First-principles data

CaNiP₂Pd, (100)-oriented film, about 8 Å thick
functional: r2SCAN
work function Φ: 3.89 eV